Relaxed structures from a DFT study of C on Si's site next to Mg on Si's site in SiC (P63mc); 4H polytype

They can include metastable forms, forms that only their symmetry keeps from distorting, and reference structures, such as a clean host or a free molecule. Many lattices were held, and may come from another functional. Learned potentials proposed many of the starting structures, and made any amorphous part.

A supercell with the defect (49 C, 1 Mg and 46 Si atoms, charge -2), relaxed in r2SCAN:
96
Lattice="9.2337 5.3311 0 -9.2337 5.3311 0 0 5.3311 10.0772" pbc="T T T"
Si 4.606 2.664 0.003
Si 1.531 8.037 0.007
C -0.003 10.651 1.694
C 1.535 2.663 1.885
C -6.157 5.328 1.89
C -3.08 5.333 1.888
C 0 5.332 1.887
C 3.081 5.33 1.886
C 6.157 5.328 1.893
C -4.62 7.994 1.898
C -1.541 7.991 1.891
C 1.541 7.992 1.896
C 4.618 7.995 1.891
C -1.545 2.667 2.053
Si -0.024 1.769 2.473
Si -4.612 4.439 2.516
Si -1.54 4.419 2.524
Si 1.535 4.437 2.508
Si 4.623 4.444 2.517
Si -6.166 7.107 2.514
Si -3.077 7.102 2.521
Si -0.001 7.102 2.517
Si 3.085 7.108 2.516
Si 6.176 7.118 2.529
Si -1.524 9.78 2.475
Si 1.519 9.78 2.471
C 1.542 4.437 4.406
C -1.537 4.463 4.43
C -6.156 7.105 4.412
C -3.074 7.111 4.42
C 0.001 7.108 4.413
C 3.079 7.103 4.413
C 6.14 7.102 4.434
C -4.617 9.772 4.417
C -1.524 9.776 4.396
C 1.53 9.774 4.39
C 4.621 9.773 4.419
C 0.018 12.415 4.401
Si 0.003 5.332 5.033
Si 3.074 5.329 5.046
Si -7.7 7.99 5.038
Si -4.619 7.994 5.039
Si 1.539 7.992 5.035
Si 4.617 7.993 5.048
Si 7.702 7.998 5.018
Si -3.074 10.667 5.038
Si 0.004 10.665 5.039
Si 3.074 10.66 5.034
Si -3.069 5.336 5.057
Si -1.534 7.996 5.062
C 0.016 5.326 6.895
C -4.624 7.991 6.914
C 1.543 7.983 6.921
C 4.614 7.999 6.931
C -6.162 10.662 6.941
C -3.073 10.669 6.917
C 0.001 10.671 6.913
C 3.074 10.66 6.93
C 6.163 10.664 6.941
C -1.528 13.339 6.931
C 1.533 13.336 6.934
C -1.534 7.986 6.961
Si -1.492 6.173 7.622
Si 1.506 6.202 7.585
Si -6.156 8.882 7.57
Si -3.094 8.896 7.58
Si 0.019 8.902 7.581
Si 3.071 8.879 7.569
Si 6.156 8.886 7.57
Si -4.621 11.553 7.566
Si -1.534 11.559 7.555
Si 1.534 11.561 7.564
Si 4.629 11.552 7.561
Si 0.002 14.253 7.588
C -3.228 8.981 9.39
C 0.155 8.993 9.387
C -1.528 11.58 9.449
C -1.349 5.925 9.459
C 1.367 6.118 9.511
C -6.177 8.883 9.461
C 3.08 8.868 9.461
C 6.137 8.851 9.463
C 4.666 11.549 9.454
C -4.67 11.574 9.458
C 1.552 11.607 9.457
C 0.018 14.367 9.521
Mg -1.523 7.955 10.037
C -0.014 15.945 10.048
Si -4.607 8.021 10.062
Si 1.492 7.984 10.065
Si 6.246 10.633 10.068
Si -6.209 10.652 10.075
Si -3.103 10.662 10.058
Si 0.021 10.663 10.058
Si 3.091 10.667 10.067
Si -1.526 13.363 10.076

A supercell with the defect (81 C, 1 Mg and 78 Si atoms, charge -2), relaxed in PBEsol:
160
Lattice="-6.1558 10.6622 0 7.6948 -2.6655 -10.0772 -12.3116 -5.3311 0" pbc="T T T"
Si -6.158 -0.014 -10.073
Si -0.011 0.043 -10.067
Si -3.056 0.051 -10.071
C -1.541 2.659 -8.414
C -6.157 -5.324 -8.187
C -3.085 -5.333 -8.187
C -7.7 -2.667 -8.187
C -4.618 -2.661 -8.191
C -1.539 -2.667 -8.19
C 1.538 -2.661 -8.189
C 4.618 -2.661 -8.187
C -9.233 -0.001 -8.186
C -6.159 -0.004 -8.182
C -3.077 -0.001 -8.184
C 0.005 -0.002 -8.182
C 3.079 -0.001 -8.187
C -10.774 2.661 -8.189
C -7.691 2.666 -8.192
C -4.618 2.666 -8.188
C 1.536 2.666 -8.191
C -6.16 5.332 -8.193
C -0.004 5.331 -8.191
C -3.087 5.335 -8.017
Si -4.622 -6.223 -7.559
Si -6.155 -3.551 -7.554
Si -3.079 -3.552 -7.559
Si 0.007 -3.558 -7.562
Si -7.698 -0.889 -7.554
Si -4.616 -0.887 -7.552
Si -1.537 -0.89 -7.56
Si 1.539 -0.894 -7.557
Si 4.617 -0.893 -7.557
Si -9.233 1.779 -7.56
Si -6.148 1.782 -7.562
Si -3.06 1.797 -7.614
Si -0.028 1.79 -7.612
Si 3.069 1.774 -7.562
Si -7.689 4.446 -7.565
Si -1.564 4.43 -7.61
Si 1.528 4.445 -7.566
Si -3.079 7.092 -7.55
Si -0.009 7.103 -7.561
Si -4.606 4.454 -7.549
C -7.69 -6.212 -5.657
C -9.241 -3.556 -5.669
C -3.082 -3.552 -5.665
C -6.154 -3.55 -5.659
C -10.769 -0.887 -5.667
C -7.695 -0.889 -5.663
C -4.616 -0.891 -5.657
C -1.54 -0.896 -5.664
C 1.539 -0.885 -5.659
C -12.31 1.778 -5.656
C -9.234 1.779 -5.66
C -6.16 1.779 -5.665
C -3.064 1.792 -5.699
C -0.017 1.782 -5.695
C -10.776 4.442 -5.665
C -7.698 4.442 -5.671
C -1.521 4.417 -5.678
C -6.152 7.106 -5.662
C -4.644 4.436 -5.64
C -3.075 7.133 -5.642
Si -3.074 0.012 -5.053
Si 1.529 2.664 -5.054
Si -9.232 5.33 -5.051
Si -3.077 5.328 -5.077
Si -9.232 -5.331 -5.036
Si -6.15 -5.325 -5.024
Si -7.7 -2.668 -5.04
Si -4.615 -2.669 -5.002
Si -1.536 -2.677 -5.032
Si -9.232 0 -5.037
Si -6.154 0.005 -5.039
Si -0.005 0.002 -5.048
Si -13.85 2.672 -5.029
Si -10.77 2.67 -5.026
Si -7.696 2.672 -5.03
Si -4.616 2.667 -5.045
Si -1.537 2.668 -5.04
Si -6.165 5.331 -5.023
Si -0.002 5.324 -5.046
Si -4.614 8 -5.031
C -10.781 -2.67 -3.16
C -7.704 -2.672 -3.167
C -6.157 0.01 -3.164
C -3.078 0.013 -3.174
C -0.004 -0.004 -3.152
C -4.615 2.661 -3.153
C -1.539 2.665 -3.15
C -9.223 5.326 -3.188
C -3.079 5.33 -3.164
C -9.228 -5.331 -3.145
C -4.616 -2.679 -3.11
C -12.309 0.005 -3.15
C -9.233 -0.001 -3.148
C -13.843 2.668 -3.141
C -10.76 2.678 -3.128
C -7.702 2.675 -3.136
C -12.298 5.334 -3.138
C -6.171 5.335 -3.128
C -7.694 7.976 -3.15
C -4.618 7.997 -3.144
Si -10.773 -4.448 -2.519
Si -7.676 -4.439 -2.516
Si -12.313 -1.774 -2.521
Si -9.235 -1.784 -2.517
Si -6.175 -1.766 -2.502
Si -3.06 -1.762 -2.501
Si -13.856 0.887 -2.522
Si -10.767 0.898 -2.515
Si -7.692 0.894 -2.51
Si -4.616 0.883 -2.52
Si -1.543 0.888 -2.512
Si -15.386 3.551 -2.515
Si -12.307 3.559 -2.497
Si -9.226 3.597 -2.477
Si -6.153 3.552 -2.513
Si -3.079 3.554 -2.524
Si -7.733 6.2 -2.483
Si -4.623 6.217 -2.521
Si -6.165 8.872 -2.51
Si -10.724 6.173 -2.448
C -6.32 -1.677 -0.691
C -2.917 -1.672 -0.692
C -10.763 -4.454 -0.623
C -12.313 -1.755 -0.625
C -9.273 -1.784 -0.623
C -13.87 0.878 -0.624
C -10.758 0.923 -0.621
C -7.721 0.944 -0.62
C -4.616 0.889 -0.626
C -1.519 0.926 -0.619
C -15.38 3.55 -0.62
C -12.33 3.522 -0.609
C -6.147 3.551 -0.62
C -3.083 3.554 -0.626
C -10.568 5.916 -0.61
C -7.881 6.105 -0.557
C -13.793 6.221 -0.625
C -4.652 6.215 -0.624
C -6.146 8.844 -0.619
C -9.203 3.734 -0.543
Si -10.789 -2.668 -0.001
Si -13.846 -2.647 -0.001
Si -7.693 -2.643 -0.016
Si -12.308 0.021 -0.003
Si -9.233 0.003 -0.005
Si -6.176 0.002 -0.014
Si -3.059 -0.004 -0.013
Si -16.923 2.662 -0.001
Si -4.617 2.656 -0.002
Si -15.354 5.334 -0.006
Si -12.216 5.31 -0.005
C -9.241 5.285 -0.02
Si -6.218 5.323 0
Si -3.102 5.323 -0.001
Mg -10.766 7.957 -0.04
Si -7.741 7.971 -0.01
Si -6.162 10.641 -0.006

A supercell with the defect (81 C, 1 Mg and 78 Si atoms, charge -2), relaxed in RPBE:
160
Lattice="-6.1558 10.6622 0 7.6948 -2.6655 -10.0772 -12.3116 -5.3311 0" pbc="T T T"
Si -6.158 -0.014 -10.073
Si -3.057 0.049 -10.072
Si -0.01 0.042 -10.068
C -1.541 2.659 -8.404
C -6.157 -5.324 -8.187
C -3.084 -5.333 -8.187
C -7.7 -2.667 -8.187
C -4.618 -2.661 -8.191
C -1.539 -2.667 -8.19
C 1.538 -2.661 -8.189
C 4.617 -2.661 -8.187
C -9.233 -0.001 -8.186
C -6.159 -0.004 -8.182
C -3.078 -0.001 -8.184
C 0.005 -0.001 -8.182
C 3.079 -0.001 -8.188
C -10.774 2.661 -8.189
C -7.691 2.666 -8.192
C -4.618 2.667 -8.188
C 1.536 2.666 -8.191
C -6.159 5.332 -8.193
C -0.004 5.331 -8.191
C -3.087 5.335 -8.018
Si -4.622 -6.223 -7.559
Si -6.155 -3.551 -7.554
Si -3.079 -3.552 -7.558
Si 0.007 -3.558 -7.562
Si -7.698 -0.889 -7.554
Si -4.616 -0.887 -7.552
Si -1.537 -0.89 -7.56
Si 1.539 -0.894 -7.558
Si 4.617 -0.893 -7.557
Si -9.233 1.779 -7.56
Si -6.148 1.782 -7.562
Si -3.061 1.796 -7.611
Si -0.028 1.79 -7.61
Si 3.069 1.774 -7.562
Si -7.688 4.446 -7.565
Si -1.564 4.432 -7.607
Si 1.528 4.446 -7.566
Si -3.079 7.091 -7.55
Si -0.009 7.103 -7.561
Si -4.605 4.454 -7.549
C -7.69 -6.212 -5.658
C -9.241 -3.556 -5.669
C -3.082 -3.552 -5.665
C -6.154 -3.55 -5.659
C -10.769 -0.887 -5.667
C -7.695 -0.889 -5.663
C -4.616 -0.891 -5.657
C -1.54 -0.895 -5.664
C 1.538 -0.885 -5.659
C -12.31 1.778 -5.656
C -9.234 1.779 -5.66
C -6.16 1.779 -5.665
C -3.065 1.791 -5.698
C -0.016 1.781 -5.694
C -10.776 4.442 -5.666
C -7.698 4.442 -5.671
C -1.521 4.418 -5.676
C -6.153 7.106 -5.662
C -4.644 4.436 -5.64
C -3.075 7.133 -5.642
Si -3.075 0.012 -5.053
Si 1.529 2.664 -5.053
Si -9.232 5.33 -5.051
Si -3.077 5.328 -5.077
Si -9.232 -5.331 -5.036
Si -6.15 -5.326 -5.025
Si -7.7 -2.668 -5.04
Si -4.615 -2.669 -5.001
Si -1.536 -2.677 -5.032
Si -9.232 0 -5.037
Si -6.154 0.005 -5.039
Si -0.005 0.002 -5.048
Si -13.85 2.672 -5.029
Si -10.77 2.67 -5.026
Si -7.696 2.672 -5.031
Si -4.616 2.667 -5.045
Si -1.537 2.668 -5.04
Si -6.165 5.331 -5.024
Si -0.002 5.324 -5.046
Si -4.614 7.999 -5.031
C -10.781 -2.67 -3.16
C -7.704 -2.672 -3.167
C -6.157 0.01 -3.164
C -3.078 0.013 -3.174
C -0.003 -0.004 -3.151
C -4.615 2.661 -3.152
C -1.539 2.665 -3.15
C -9.223 5.326 -3.188
C -3.079 5.33 -3.163
C -7.693 7.977 -3.15
C -9.228 -5.331 -3.145
C -4.616 -2.679 -3.108
C -12.309 0.005 -3.15
C -9.233 -0.001 -3.148
C -13.843 2.668 -3.141
C -10.76 2.678 -3.129
C -7.702 2.674 -3.137
C -12.298 5.333 -3.139
C -6.17 5.335 -3.128
C -4.618 7.997 -3.144
Si -10.773 -4.448 -2.519
Si -7.676 -4.439 -2.516
Si -12.313 -1.774 -2.521
Si -9.235 -1.784 -2.516
Si -6.176 -1.766 -2.5
Si -3.06 -1.762 -2.5
Si -13.856 0.887 -2.522
Si -10.767 0.898 -2.515
Si -7.692 0.894 -2.511
Si -4.616 0.883 -2.519
Si -1.543 0.888 -2.512
Si -15.386 3.552 -2.515
Si -12.307 3.559 -2.497
Si -9.226 3.596 -2.479
Si -6.153 3.552 -2.513
Si -3.079 3.555 -2.524
Si -7.732 6.201 -2.485
Si -4.622 6.217 -2.521
Si -6.164 8.872 -2.511
Si -10.725 6.173 -2.449
C -6.318 -1.678 -0.69
C -2.919 -1.673 -0.691
C -10.763 -4.454 -0.624
C -12.313 -1.756 -0.626
C -9.273 -1.784 -0.623
C -13.87 0.878 -0.624
C -10.759 0.922 -0.622
C -7.72 0.943 -0.62
C -4.616 0.889 -0.626
C -1.519 0.925 -0.619
C -12.33 3.522 -0.609
C -15.38 3.55 -0.621
C -6.147 3.552 -0.62
C -3.083 3.554 -0.626
C -10.574 5.921 -0.612
C -7.875 6.11 -0.56
C -13.794 6.221 -0.625
C -4.651 6.215 -0.624
C -6.145 8.845 -0.619
C -9.204 3.727 -0.546
Si -10.789 -2.668 -0.002
Si -13.846 -2.647 -0.001
Si -7.692 -2.643 -0.016
Si -12.308 0.021 -0.003
Si -9.232 0.003 -0.006
Si -6.176 0.001 -0.015
Si -3.059 -0.005 -0.013
Si -16.923 2.662 -0.001
Si -4.617 2.656 -0.002
Si -15.354 5.334 -0.006
Si -12.218 5.31 -0.005
C -9.243 5.286 -0.02
Si -6.217 5.324 -0.001
Si -3.101 5.324 -0.001
Mg -10.766 7.957 -0.04
Si -7.74 7.974 -0.01
Si -6.162 10.642 -0.006
